DFT results

[HSE12s] monoclinic Au3In2Bi2 (C2/m), (001) surface plane, film thickness 17.2 Å: N(E) within ~0.2 eV of EF = 0.312 states/eV per atom